DFT results

Al2O3/Al0.25Ga0.75N(0001) interface, O atom (bonded to 3 Al at 1.71 to 1.87 Å; 2.7 Å from the defect's centre; 5.2 Å into the amorphous Al2O3 from the interface at the Ga face (0001) of Al0.25Ga0.75N) at an O vacancy (charge +1; spin moment 1 μB; 3.2 Å into the amorphous Al2O3 from the interface at the N face (000-1) of Al0.25Ga0.75N) in a stack / HSE06 (remark: one small model of the interface; the glass has partly ordered) / IAO partial charge on O in the ground state -0.89 e
a-In–Ga–Zn–O with cation ratio In:Ga:Zn = 3:1:2, 12 Ga atoms, non-defective cell, melt-quench realization 2 / r²SCAN (remark: not checked against measurements; a learned potential made the glass) / standard deviation of per-atom Ga 1s binding-energy shifts in the initial-state approximation 0.25 eV / most negative deviation of the initial-state gallium 1s binding energy from its mean -0.36 eV / maximum initial-state Ga 1s binding-energy shift relative to the mean over these atoms 0.43 eV
indium gallium zinc oxide (R3m), substitutional Pt impurity at the In site, ordered approximant, 1e20 defects/cc, each with charge +1, excl. free-carrier scattering, directional avg. / HSE06 (partly with r2SCAN force constants) + T-matrix and Boltzmann transport (remark: the same calculation in r2SCAN missed its lab check on dopants that give free carriers; the defect's scattering is probably a little low; the real, disordered material conducts heat much less well) / κL (300 K, defect IFC perturbation only) 23.2 W/mK
clean Si(100)-p(2×2) surface with asymmetric dimers, O atom (bonded to C) of intact adsorbed CO2, adsorbed at an areal density of 0.85/nm² / r2SCAN+rVV10 / oxygen–carbon bond length 1.19 angstrom / vertical distance above the highest heavy atom of the adsorbate-free surface 2.5 angstrom
the reaction Mo(N(CH3)2)4(g) + 2 NH3(g) → Mo(s) + 2 CH3NCH2(g) + 4 CH3NH2(g) / CCSD(T) with measured sublimation enthalpies / reaction enthalpy at 298 K 0.34 eV
the product complex of the gas-phase reaction Zr(N(CH3)2)4 + Si(OH)(NH2)3 → Zr(OSi(NH2)3)(N(CH3)2)3 + HN(CH3)2, singlet; second reactant: a molecular model of a silanol on nitride; surface modeled: silicon nitride / PBE0-D3(BJ)//ωB97X-D3(BJ) (remark: not checked against measurements) / enthalpy relative to the separated reactants at 298 K -157.8 kJ mol⁻¹
WF6 adsorbed on hydroxylated hexagonal La2O3(0001), with 10.0 OH per nm², coverage 0.83 per nm², intact / r2SCAN+rVV10 (remark: partly dissociated, with a bond stretched by over 18%; one of several forms of this termination; the surface is metastable, as it has a lower form; a bond of the surface opens) / net atoms-in-molecules (Bader) charge on the adsorbate -0.83 e / adsorption-induced vacuum level shift 1.24 eV
hydroxylated monoclinic ZrO2(-111), with 4.5 bridging OH per nm², reaction O-H* + HfCp2Cl2 → O-Hf(C5H5)Cl2* + CpH (HfCp2Cl2 = dichlorobis(cyclopentadienyl)hafnium), 1.33 nm² cell, gas at 10 Pa / transition-state theory on HSE06-D3(BJ)//r2SCAN+rVV10 (remark: r2SCAN+rVV10 missed its lab check on sticking probabilities; a higher saddle may lie on the way; a lower path may exist; includes a rearrangement of the surface; other bonds change too; with estimated vibrations) / activation energy for reaction out of the adsorbed state from the Arrhenius equation at 250 °C 1.10 eV / log10 of the first-order rate constant for reaction of the adsorbed species, in s⁻¹, at 250 °C 1.7
non-crystalline In-Ga oxide of metal composition In:Ga = 1:1, O atom (bonded to 3 Ga; 3.03 Å from the defect) at an O vacancy holding one H (charge +1; as H on metal; the missing O was bonded to 1 In and 2 Ga; nearest metals Ga at 1.8 Å, Ga at 2.2 Å, In at 2.5 Å, Ga at 2.8 Å and In at 3.6 Å) / r²SCAN (remark: not checked against measurements; a learned potential made the glass; without the cell's charged background, about 0.2 eV higher per unit of positive charge; with the core hole its sign may differ) / initial-state O 1s core-level binding energy shift relative to the O average in the defect-free film 0.20 eV / O 1s binding energy shift without final-state effects, relative to the same atom in the absence of the defect -0.16 eV
MeSH adsorbed on bare θ-TaN(0001), ending in Ta, coverage 1.12 × 10¹⁴ cm⁻², molecular state / r2SCAN+rVV10 (remark: the surface is metastable, as it has a lower form; at best metastable, as a reacted form is lower in r2SCAN+rVV10) / net atoms-in-molecules (Bader) charge on the adsorbate -0.40 e / ΔΦ -1.05 eV
AsH3/α-quartz SiO2(0001), geminal silanol density 9.7 nm⁻², coverage 0.70 × 10¹⁴ cm⁻², molecular state / r2SCAN+rVV10 (remark: this method missed its lab check) / adsorption energy, negative when adsorption is favourable -0.24 eV
amorphous In-Zn oxide (In:Zn = 1:1), O atom (bonded to 2 In and 2 Zn at 1.98 to 2.38 Å), defect-free, quenched sample 3 / LAK on r2SCAN geometries (remark: such values missed their lab check; a learned potential made the glass) / ¹⁷O quadrupolar coupling constant C_Q 1.71 MHz
non-crystalline Ga-Zn oxide of metal composition Ga:Zn = 1:1, O atom (neighbours Ga at 1.85 Å (which has 4 O), Zn at 1.98 Å (4 O), Zn at 2.05 Å (5 O); H at 2.24 Å; 2.24 Å from the defect) at interstitial H (charge 0; as H on metal; nearest metals Zn at 1.7 Å, Zn at 1.9 Å, Ga at 3.1 Å, Zn at 3.4 Å and Ga at 3.6 Å) / HSE06 on r2SCAN geometries (remark: a learned potential made the glass; the structure isn't a minimum in HSE06; this form is never the stable one in HSE06) / ¹⁷O isotropic hyperfine coupling constant -55.0 MHz / principal ¹⁷O HFCC (smallest in magnitude) -17.0 MHz / ¹⁷O hyperfine coupling Ayy (intermediate-magnitude principal value) -18.0 MHz / principal ¹⁷O hyperfine coupling constant of largest magnitude -131 MHz
cobalt (P6_3/mmc), randomly distributed substitutional P on Co sites, c = 6.2/100 per lattice site, FM starting guess / GGA-PBEsol / site-averaged absolute magnetic moment 1.36 Bohr magnetons / max. abs. site magnetic moment 1.60 Bohr magnetons
bare TiN(100), reaction Mo(C6H6)2 → C12H11Mo* + H* (by C-H scission, on the surface's metal atoms) at a full inhibitor layer of bis(dimethylamino)dimethylsilane (bound by SiMe2(NMe2)2 → SiC4H12N* + C2H6N*; 1.1 per nm²), less one molecule per cell,, 1.78 nm² cell, gas at 10 Pa / transition-state theory on rev-vdW-DF2//r2SCAN+rVV10 (remark: not checked against measurements; a structure isn't fully relaxed; assumes that the H is carried off; its electronic state is in doubt; with estimated vibrations) / log10 of the net rate per site in s⁻¹ at 150 °C, ignoring competing reactions -9.1 / log10 of the net rate per site in s⁻¹ at 250 °C, ignoring competing reactions -7.3 / log10 of the net rate per site in s⁻¹ at 350 °C, ignoring competing reactions -6.1
the gas-phase reaction MoCp2H2 → MoCpH2 + Cp / ωB97M(2)//PBE0-D3(BJ) (remark: not checked against measurements; far from the other functionals; a ground state's spin is unsure) / bond dissociation enthalpy (BDE) at 298 K 544.6 kJ mol⁻¹
glassy In2O3, O atom (neighbours In at 2.04 Å (which has 3 O), In at 2.10 Å (5 O), In at 2.27 Å (5 O); 3.08 Å from the defect) at an O vacancy (charge +1; the missing O was bonded to 4 In; nearest metals In at 1.9 Å, In at 2.2 Å, In at 2.2 Å, In at 2.7 Å and In at 4.0 Å) / r²SCAN (remark: not checked against measurements; a learned potential made the glass; it may ionize in a larger cell; this form is never the stable one in HSE06) / ¹⁷O isotropic hyperfine coupling constant -37.5 MHz / principal ¹⁷O HFCC (smallest in magnitude) -27.4 MHz / ¹⁷O hyperfine coupling Ayy (intermediate-magnitude principal value) -27.9 MHz / principal ¹⁷O hyperfine coupling constant of largest magnitude -57.3 MHz
gas-phase reaction TeMeBr → TeMe + Br / a collision-limit estimate on PBE0-D3(BJ) (remark: not checked against measurements; spin-orbit coupling is treated only roughly) / upper-limit estimate of log10(k∞ / s⁻¹) at T = 200 °C -8.2 / upper-limit estimate of log10(k∞ / s⁻¹) at T = 300 °C -4.1 / upper-limit estimate of log10(k∞ / s⁻¹) at T = 400 °C -1.2
α-alumina, Au interstitial, N↑ − N↓ equivalent to 0 μB at q = +3 and 1 μB at q = +2, higher-lying local minimum at q = +2 / r²SCAN (remark: the same atoms are lower as another defect; this method missed its lab check) / transition level ε(+3/+2) measured from the VBM 1.38 eV / transition level ε(+3/+2) measured down from the CBM 5.78 eV
amorphous Si3N4, surface groups: 4.3 NH2/nm² + 4.3 NH/nm², reaction Mo(CO)6 → MoC6O6(NH2)* (in which the surface's Si-N bond parts, with what it took from the surface in brackets) at a full inhibitor layer of acetylacetone (enol) (bound by Hacac + NH2* → C5H7O2* + NH3; 3.4 per nm²), less one molecule per cell,, A = 1.16 nm² per cell / ωB97M-V//r2SCAN+rVV10 (remark: not checked against measurements; its edge-sharing tetrahedra may be unusually reactive; one patch of a glass that a learned potential made; the slab has a lower form) / ΔE_rxn (separated reactants → adsorbed products) 0.16 eV
isolated palladium atom adsorbed on the graphene basal plane / GGA-PBEsol (remark: the same calculation in r2SCAN+rVV10 missed its lab check on barriers) / activation energy for adatom hopping along the easiest direction 0.043 eV
3C-silicon carbide (F-43m), substitutional Pd impurity at the C site, optimal growth conditions for doping, Pd at -1.02 eV and C at -0.59 eV on a chemical-potential scale where the pure elements are 0 / r2SCAN with HSE06 band edges (remark: not converged with the cell's size; not checked against measurements) / defect formation energy of the +2 charge state for EF at the valence band edge 1.74 eV / defect formation energy of the +1 charge state for EF at the valence band edge 3.49 eV / defect formation energy of the 0 charge state for EF at the valence band edge 5.60 eV / formation energy with the Fermi level at midgap 3.97 eV
gas-phase reaction Ru(C2H5)Cp(CO) + HOSiH2OSiH2OH → RuH(OSiH2OSiH2OH)(C2H5)Cp(CO), second reactant: a molecular model of a pair of neighbouring silanols; surface modeled: silica / PW6B95-D3(BJ)//ωB97X-D3(BJ) (remark: not checked against measurements; a proton relay through the neighboring OH wasn't searched, and can be far lower) / 298 K activation enthalpy for the singlet channel measured from the separated-reactant asymptote 72.0 kJ mol⁻¹
antipolar Pbca phase of HfO2 with Bi substituted on 12.5% of the cation sites and 3.12% of the O sites vacant for charge compensation, no applied stress, one SQS realization with cell contents Hf28Bi4O62 / r2SCAN+rVV10 (remark: not checked against measurements) / relative energy with respect to the ferroelectric Pca2_1 phase -0.6 meV per formula unit
the gas-phase dissociative electron attachment e⁻ + GaMe2(SiCl3) → GaMe(SiCl3)⁻ + CH3 / ωB97M-V//ωB97X-D3(BJ) (remark: not checked against measurements) / minimum energy thermochemically required for the reaction at 0 K 0.82 eV
amorphous In-Ga-Zn oxide (In:Ga:Zn = 1:4:1), In atom (bonded to 6 O; 3.34 Å from the defect) at interstitial H (charge +1; as a hydroxyl; nearest metals In at 2.5 Å, In at 2.7 Å, Ga at 3.0 Å, In at 3.2 Å and In at 3.3 Å) / HSE06 on r2SCAN geometries (remark: such values missed their lab check, which had only other elements; a learned potential made the glass; the sign means little, as η is near 1) / quadrupole coupling constant C_Q of ¹¹⁵In -146 MHz
Ni3Sb (Pmmn), r2SCAN structure, axes a < c < b / GGA-PBEsol / a-axis ρ₀λ figure of merit in the constant-mean-free-path approximation 6.82 ×10⁻¹⁶ Ω m² / ρ₀λ product along b (constant mean free path approximation) 11.7 ×10⁻¹⁶ Ω m² / ρλ along the c axis at constant λ 8.84 ×10⁻¹⁶ Ω m² / ρλ product (constant mean free path, from the direction-averaged conductivity) 8.69 ×10⁻¹⁶ Ω m²
a-In–Ga–Zn–O with cation ratio In:Ga:Zn = 3:1:1, O atom (bonded to 2 In and 1 Ga; 3.35 Å from the defect) at an O vacancy (charge +2; the missing O was bonded to 3 In; nearest metals In at 2.1 Å, In at 2.2 Å, In at 2.3 Å, In at 3.2 Å and In at 3.3 Å) / r²SCAN (remark: not checked against measurements; a learned potential made the glass; without the cell's charged background, about 0.2 eV higher per unit of positive charge; with the core hole its sign may differ) / initial-state O 1s core-level binding energy shift relative to the O average in the defect-free film 0.35 eV / O 1s binding energy shift without final-state effects, relative to the same atom in the absence of the defect 0.23 eV
surface reaction CH3NCH2O_ads → CH3NCHO_ads + H_ads on single-crystal Cu(111) / rev-vdW-DF2 (remark: this method missed its lab check) / forward barrier Ea,fwd, referenced to the adsorbed reactant 0.71 eV
CH3N* on Al/Rh-terminated RhAl(110) / rev-vdW-DF2 (remark: this method missed its lab check) / formation energy referenced to gas-phase CH4, NH3 and H2 0.67 eV
tantalum phosphide (I4_1md), free-standing (100) nanofilm (thickness 0.66 nm), thickness of 4 atomic planes / r²SCAN (remark: not checked against measurements) / energy per atom relative to the bulk crystal at 0 K 0.836 eV atom⁻¹ / excess energy normalized by the nominal surface area at 0 K 2.83 J m⁻²
gas-phase reaction SiBr3Cl → SiBr3 + Cl / RPBE//PBE0-D3(BJ) (remark: not checked against measurements) / enthalpy of reaction at 298 K 387.7 kJ mol⁻¹